Calculations on an O atom (of a hydroxyl; neighbours Zn at 2.04 Å (which has 4 O), In at 2.15 Å (5 O), In at 2.28 Å (4 O); H at 1.005 Å; 1.01 Å from the defect) at interstitial H (charge -1; as a hydroxyl; nearest metals In at 2.4 Å, In at 2.6 Å, Zn at 2.6 Å, Zn at 2.8 Å and Ga at 2.9 Å) in amorphous InGaZnO4 quenched at 270 K/ps with r²SCAN (remark: not checked against measurements; a learned potential made the glass; it may ionize in a larger cell; metals trap two of the electrons, and in HSE06 such forms are almost never as stable as charge +1; includes a lasting rearrangement of the glass; without the cell's charged background, about 0.2 eV higher per unit of positive charge; with the core hole its sign may differ) yield an initial-state O 1s binding-energy shift (relative to its element's mean in the defect-free film) of 0.59 eV and an initial-state O 1s binding-energy shift (relative to the same atom without the defect) of 1.26 eV. With r²SCAN, we obtain for an O atom (bonded to 1 In and 3 Zn; 3.39 Å from the defect) at an O vacancy (charge 0; the missing O was bonded to 1 In and 3 Zn; nearest metals Zn at 1.6 Å, Zn at 1.8 Å, Zn at 1.8 Å, In at 2.6 Å and Zn at 3.1 Å) in In-Zn-O in the amorphous phase (In:Zn at. ratio 1:3) (remark: not checked against measurements; a learned potential made the glass; with the core hole its sign may differ) an initial-state O 1s binding-energy shift (relative to its element's mean in the defect-free film) of -0.13 eV and an initial-state O 1s binding-energy shift (relative to the same atom without the defect) of -0.10 eV. Calculations on an O atom (bonded to 4 In; 3.09 Å from the defect) at interstitial H (charge +1; as a hydroxyl; nearest metals In at 2.6 Å, In at 2.6 Å, In at 2.7 Å, Zn at 2.8 Å and Zn at 2.9 Å) in In-Zn-O in the amorphous phase (In:Zn at. ratio 2:1) with r²SCAN (remark: not checked against measurements; a learned potential made the glass; without the cell's charged background, about 0.2 eV higher per unit of positive charge; with the core hole its sign may differ) yield an initial-state O 1s binding-energy shift (relative to its element's mean in the defect-free film) of 0.12 eV and an initial-state O 1s binding-energy shift (relative to the same atom without the defect) of 0.17 eV. With r²SCAN, we obtain for an O atom (bonded to 2 In and 2 Ga; 2.97 Å from the defect) at an O vacancy holding one H (charge -1; as H on metal; the missing O was bonded to 3 Ga; nearest metals Ga at 1.9 Å, Ga at 2.1 Å, Ga at 2.4 Å, Ga at 2.7 Å and Ga at 3.4 Å) in amorphous In-Ga oxide (In:Ga = 1:2) (remark: not checked against measurements; a learned potential made the glass; it may ionize in a larger cell; metals trap two of the electrons, and in HSE06 such forms are almost never as stable as charge +1; without the cell's charged background, about 0.2 eV higher per unit of positive charge; with the core hole its sign may differ) an initial-state O 1s binding-energy shift (relative to its element's mean in the defect-free film) of -0.15 eV and an initial-state O 1s binding-energy shift (relative to the same atom without the defect) of -0.39 eV. Calculations on an O atom (bonded to 1 In, 1 Ga and 1 Zn; 3.79 Å from the defect) at interstitial H (charge -1; as H on metal; nearest metals Zn at 1.7 Å, Zn at 1.7 Å, Zn at 3.1 Å, Zn at 3.1 Å and Zn at 3.3 Å) in non-crystalline In–Ga–Zn oxide with [In]:[Ga]:[Zn] = 1:3:6 with r²SCAN (remark: not checked against measurements; a learned potential made the glass; usually not the lowest form at this charge; without the cell's charged background, about 0.2 eV higher per unit of positive charge; with the core hole its sign may differ) yield an initial-state O 1s binding-energy shift (relative to its element's mean in the defect-free film) of 0.06 eV and an initial-state O 1s binding-energy shift (relative to the same atom without the defect) of 0.01 eV. Calculations on an O atom (bonded to 2 Ga and 2 Zn; to 2 Ga and 1 Zn without the defect; 3.39 Å from the defect) at an O vacancy holding one H (charge -1; as H on metal; the missing O was bonded to 2 Ga and 2 Zn; nearest metals Zn at 1.3 Å, Ga at 1.9 Å, Ga at 2.4 Å, Zn at 2.5 Å and Zn at 2.9 Å) in non-crystalline In–Ga–Zn oxide with [In]:[Ga]:[Zn] = 1:1:4 with r²SCAN (remark: not checked against measurements; a learned potential made the glass; metals trap two of the electrons, and in HSE06 such forms are almost never as stable as charge +1; without the cell's charged background, about 0.2 eV higher per unit of positive charge; with the core hole its sign may differ) yield an initial-state O 1s binding-energy shift (relative to its element's mean in the defect-free film) of 0.45 eV and an initial-state O 1s binding-energy shift (relative to the same atom without the defect) of 0.07 eV. With r²SCAN, we obtain for an O atom (bonded to 3 In and 1 Zn; 3.14 Å from the defect) at an O vacancy (charge 0; the missing O was bonded to 3 In; nearest metals In at 1.9 Å, In at 2.0 Å, In at 2.6 Å, Ga at 2.7 Å and Ga at 3.2 Å) in amorphous In-Ga-Zn oxide (In:Ga:Zn = 2:1:3) (remark: not checked against measurements; a learned potential made the glass; with the core hole its sign may differ) an initial-state O 1s binding-energy shift (relative to its element's mean in the defect-free film) of 0.01 eV and an initial-state O 1s binding-energy shift (relative to the same atom without the defect) of -0.03 eV. With r²SCAN, we obtain for an O atom (of a hydroxyl; neighbours Ga at 1.90 Å (which has 4 O), Zn at 1.97 Å (4 O); H at 1.032 Å; 1.03 Å from the defect) at interstitial H (charge +1; as a hydroxyl; nearest metals Ga at 2.3 Å, Zn at 2.3 Å, Ga at 2.7 Å, Ga at 3.0 Å and Ga at 3.6 Å) in Ga-Zn-O in the amorphous phase (Ga:Zn at. ratio 5:1) (remark: not checked against measurements; a learned potential made the glass; without the cell's charged background, about 0.2 eV higher per unit of positive charge; with the core hole its sign may differ) an initial-state O 1s binding-energy shift (relative to its element's mean in the defect-free film) of 0.25 eV and an initial-state O 1s binding-energy shift (relative to the same atom without the defect) of 0.20 eV. With r²SCAN, we obtain for an O atom (bonded to 2 In and 2 Ga; to 1 In and 2 Ga without the defect; 3.00 Å from the defect) at an O vacancy with one H 2.1 Å away (charge -1; as H on metal; the missing O was bonded to 2 In and 1 Ga; the metals nearest to the vacant site are Ga at 1.6 Å, In at 2.0 Å, In at 2.2 Å, In at 3.7 Å and Ga at 3.7 Å) in amorphous In-Ga oxide (In:Ga = 1:1) (remark: not checked against measurements; a learned potential made the glass; it may ionize in a larger cell; metals trap two of the electrons, and in HSE06 such forms are almost never as stable as charge +1; without the cell's charged background, about 0.2 eV higher per unit of positive charge; with the core hole its sign may differ) an initial-state O 1s binding-energy shift (relative to its element's mean in the defect-free film) of 0.21 eV and an initial-state O 1s binding-energy shift (relative to the same atom without the defect) of -0.23 eV. Calculations on an O atom (bonded to 1 In, 1 Ga and 1 Zn; 3.43 Å from the defect) at an O vacancy with one H 4.4 Å away (charge -1; as H on metal; the missing O was bonded to 3 In; the metals nearest to the vacant site are In at 1.5 Å, In at 2.2 Å, Ga at 2.5 Å, In at 2.7 Å and In at 3.5 Å) in non-crystalline In–Ga–Zn oxide with [In]:[Ga]:[Zn] = 3:1:2 with r²SCAN (remark: not checked against measurements; a learned potential made the glass; it may ionize in a larger cell; metals trap two of the electrons, and in HSE06 such forms are almost never as stable as charge +1; includes a lasting rearrangement of the glass; without the cell's charged background, about 0.2 eV higher per unit of positive charge; with the core hole its sign may differ) yield an initial-state O 1s binding-energy shift (relative to its element's mean in the defect-free film) of 0.03 eV and an initial-state O 1s binding-energy shift (relative to the same atom without the defect) of 0.18 eV. With r²SCAN, we obtain for an O atom (bonded to 4 Zn; 3.79 Å from the defect) at an O vacancy (charge +2; the missing O was bonded to 1 Ga and 3 Zn; nearest metals Zn at 2.0 Å, Zn at 2.4 Å, Zn at 2.6 Å, Ga at 2.6 Å and Zn at 3.0 Å) in Ga-Zn-O in the amorphous phase (Ga:Zn at. ratio 1:5) (remark: not checked against measurements; a learned potential made the glass; without the cell's charged background, about 0.2 eV higher per unit of positive charge; with the core hole its sign may differ) an initial-state O 1s binding-energy shift (relative to its element's mean in the defect-free film) of 0.44 eV and an initial-state O 1s binding-energy shift (relative to the same atom without the defect) of 0.47 eV. With r²SCAN, we obtain for an O atom (bonded to 2 In and 1 Zn; 3.65 Å from the defect) at interstitial H (charge +1; as a hydroxyl; nearest metals In at 2.5 Å, Ga at 2.5 Å, Zn at 2.9 Å, In at 2.9 Å and In at 3.1 Å) in non-crystalline In–Ga–Zn oxide with [In]:[Ga]:[Zn] = 5:1:3 (remark: not checked against measurements; a learned potential made the glass; includes a lasting rearrangement of the glass; without the cell's charged background, about 0.2 eV higher per unit of positive charge; with the core hole its sign may differ) an initial-state O 1s binding-energy shift (relative to its element's mean in the defect-free film) of -0.33 eV and an initial-state O 1s binding-energy shift (relative to the same atom without the defect) of 0.05 eV. With r²SCAN, we obtain for an O atom (bonded to 1 In and 3 Zn; 3.76 Å from the defect) at interstitial H (charge -1; as a hydroxyl; nearest metals Zn at 2.4 Å, Zn at 2.4 Å, Zn at 2.5 Å, Zn at 2.6 Å and Zn at 2.6 Å) in In-Zn-O in the amorphous phase (In:Zn at. ratio 1:5) (remark: not checked against measurements; a learned potential made the glass; it may ionize in a larger cell; metals trap two of the electrons, and in HSE06 such forms are almost never as stable as charge +1; includes a lasting rearrangement of the glass; without the cell's charged background, about 0.2 eV higher per unit of positive charge; with the core hole its sign may differ) an initial-state O 1s binding-energy shift (relative to its element's mean in the defect-free film) of 0.62 eV and an initial-state O 1s binding-energy shift (relative to the same atom without the defect) of 0.07 eV. Calculations on an O atom (bonded to 2 Ga; 2.61 Å from the defect) at an O vacancy holding one H (charge +1; as H on metal; the missing O was bonded to 2 Ga and 1 Zn; nearest metals Ga at 1.7 Å, Ga at 2.2 Å, Zn at 2.7 Å, Ga at 2.9 Å and Ga at 3.5 Å) in non-crystalline In–Ga–Zn oxide with [In]:[Ga]:[Zn] = 1:4:1 with r²SCAN (remark: not checked against measurements; a learned potential made the glass; without the cell's charged background, about 0.2 eV higher per unit of positive charge; with the core hole its sign may differ) yield an initial-state O 1s binding-energy shift (relative to its element's mean in the defect-free film) of -0.12 eV and an initial-state O 1s binding-energy shift (relative to the same atom without the defect) of 0.21 eV. With r²SCAN, we obtain for interstitial H (charge -1; with two electrons trapped on metals) in non-crystalline In–Ga–Zn oxide with [In]:[Ga]:[Zn] = 2:3:1 (remark: not checked against measurements; a learned potential made the glass; without the cell's charged background, about 0.2 eV higher per unit of positive charge; with the core hole its sign may differ; some sites may ionize in a larger cell; some sites aren't minima in HSE06; some sites include a lasting rearrangement of the glass; most sites are probably less stable than at charge +1) an initial-state O 1s binding-energy shift (averaged over the O other than a hydroxyl's within 4 Å of the defect, relative to the same atoms without it, mean over 34 sites) of -0.07 eV, an initial-state O 1s binding-energy shift (averaged over the O other than a hydroxyl's within 4 Å of the defect, relative to the same atoms without it, lowest of 34 sites) of -0.34 eV and an initial-state O 1s binding-energy shift (averaged over the O other than a hydroxyl's within 4 Å of the defect, relative to the same atoms without it, highest of 34 sites) of 0.15 eV. Calculations on an O atom (bonded to 4 In; 3.64 Å from the defect) at interstitial H (charge -1; as a hydroxyl; nearest metals In at 2.4 Å, In at 2.5 Å, In at 2.7 Å, In at 2.9 Å and In at 2.9 Å) in amorphous-phase In2O3 with r²SCAN (remark: not checked against measurements; a learned potential made the glass; it may ionize in a larger cell; metals trap two of the electrons, and in HSE06 such forms are almost never as stable as charge +1; includes a lasting rearrangement of the glass; without the cell's charged background, about 0.2 eV higher per unit of positive charge; with the core hole its sign may differ) yield an initial-state O 1s binding-energy shift (relative to its element's mean in the defect-free film) of 0.51 eV and an initial-state O 1s binding-energy shift (relative to the same atom without the defect) of 0.24 eV. Calculations on an O atom (bonded to 2 Ga and 1 Zn; 3.15 Å from the defect) at interstitial H (charge -1; as H on metal; nearest metals Zn at 1.7 Å, Zn at 1.8 Å, Ga at 3.0 Å, Ga at 3.1 Å and Ga at 3.1 Å) in Ga-Zn-O in the amorphous phase (Ga:Zn at. ratio 1:1) with r²SCAN (remark: not checked against measurements; a learned potential made the glass; usually not the lowest form at this charge; without the cell's charged background, about 0.2 eV higher per unit of positive charge; with the core hole its sign may differ) yield an initial-state O 1s binding-energy shift (relative to its element's mean in the defect-free film) of -0.30 eV and an initial-state O 1s binding-energy shift (relative to the same atom without the defect) of -0.04 eV. With r²SCAN, we obtain for an O atom (bonded to 1 In and 2 Ga; 3.73 Å from the defect) at an O vacancy (charge +2; the missing O was bonded to 1 In and 2 Ga; nearest metals In at 2.2 Å, Ga at 2.4 Å, Ga at 3.2 Å, In at 3.7 Å and Ga at 3.8 Å) in non-crystalline In–Ga–Zn oxide with [In]:[Ga]:[Zn] = 3:2:1 (remark: not checked against measurements; a learned potential made the glass; without the cell's charged background, about 0.2 eV higher per unit of positive charge; with the core hole its sign may differ) an initial-state O 1s binding-energy shift (relative to its element's mean in the defect-free film) of 0.27 eV and an initial-state O 1s binding-energy shift (relative to the same atom without the defect) of 0.18 eV. Calculations on an O atom (bonded to 3 Ga; 3.75 Å from the defect) at an O vacancy (charge +2; the missing O was bonded to 3 Ga; nearest metals Ga at 1.9 Å, Ga at 2.1 Å, Ga at 2.4 Å, Ga at 3.5 Å and Ga at 3.5 Å) in amorphous-phase Ga2O3 with r²SCAN (remark: not checked against measurements; a learned potential made the glass; without the cell's charged background, about 0.2 eV higher per unit of positive charge; with the core hole its sign may differ) yield an initial-state O 1s binding-energy shift (relative to its element's mean in the defect-free film) of 0.82 eV and an initial-state O 1s binding-energy shift (relative to the same atom without the defect) of 0.67 eV. With r²SCAN, we obtain for an O atom (bonded to 2 In and 1 Ga; 3.44 Å from the defect) at interstitial H (charge +1; as a hydroxyl; nearest metals Ga at 2.5 Å, Ga at 2.6 Å, In at 2.8 Å, Ga at 2.8 Å and In at 2.9 Å) in In-Ga-O in the amorphous phase (In:Ga at. ratio 1:5) (remark: not checked against measurements; a learned potential made the glass; without the cell's charged background, about 0.2 eV higher per unit of positive charge; with the core hole its sign may differ) an initial-state O 1s binding-energy shift (relative to its element's mean in the defect-free film) of -0.34 eV and an initial-state O 1s binding-energy shift (relative to the same atom without the defect) of 0.33 eV. Calculations on an O atom (bonded to 4 In; 2.81 Å from the defect) at an O vacancy (charge +2; the missing O was bonded to 2 In and 1 Ga; nearest metals Ga at 2.1 Å, In at 2.4 Å, In at 2.4 Å, Zn at 2.9 Å and In at 3.5 Å) in amorphous In-Ga-Zn oxide (In:Ga:Zn = 10:1:1) with r²SCAN (remark: not checked against measurements; a learned potential made the glass; without the cell's charged background, about 0.2 eV higher per unit of positive charge; with the core hole its sign may differ) yield an initial-state O 1s binding-energy shift (relative to its element's mean in the defect-free film) of -0.22 eV and an initial-state O 1s binding-energy shift (relative to the same atom without the defect) of 0.13 eV. Calculations on an O atom (bonded to 2 In and 1 Zn; to 2 In and 2 Zn without the defect; 2.70 Å from the defect) at an O vacancy holding two H (charge 0; as two H on metals; the missing O was bonded to 2 In and 1 Zn; nearest metals Zn at 1.8 Å, In at 1.9 Å, In at 2.4 Å, In at 3.1 Å and Zn at 3.6 Å) in amorphous In-Zn oxide (In:Zn = 1:2) with r²SCAN (remark: not checked against measurements; a learned potential made the glass; with the core hole its sign may differ) yield an initial-state O 1s binding-energy shift (relative to its element's mean in the defect-free film) of -0.19 eV and an initial-state O 1s binding-energy shift (relative to the same atom without the defect) of -0.29 eV. With r²SCAN, we obtain for an O atom (bonded to 3 Ga; 3.98 Å from the defect) at an O vacancy (charge 0; the missing O was bonded to 3 Ga; nearest metals Ga at 1.4 Å, Ga at 1.5 Å, Ga at 2.8 Å, Ga at 3.4 Å and Ga at 3.6 Å) in Ga-Zn-O in the amorphous phase (Ga:Zn at. ratio 2:1) (remark: not checked against measurements; a learned potential made the glass; includes a lasting rearrangement of the glass; with the core hole its sign may differ) an initial-state O 1s binding-energy shift (relative to its element's mean in the defect-free film) of 0.35 eV and an initial-state O 1s binding-energy shift (relative to the same atom without the defect) of -0.28 eV. Calculations on an O atom (bonded to 3 In and 1 Ga; 3.28 Å from the defect) at an O vacancy holding two H (charge +2; as one H on metal and a hydroxyl; the missing O was bonded to 1 In, 2 Ga and 1 Zn; nearest metals Ga at 1.7 Å, Zn at 2.0 Å, In at 2.2 Å, Ga at 2.9 Å and In at 3.8 Å) in non-crystalline In–Ga–Zn oxide with [In]:[Ga]:[Zn] = 2:1:1 with r²SCAN (remark: not checked against measurements; a learned potential made the glass; without the cell's charged background, about 0.2 eV higher per unit of positive charge; with the core hole its sign may differ) yield an initial-state O 1s binding-energy shift (relative to its element's mean in the defect-free film) of 0.17 eV and an initial-state O 1s binding-energy shift (relative to the same atom without the defect) of 0.02 eV.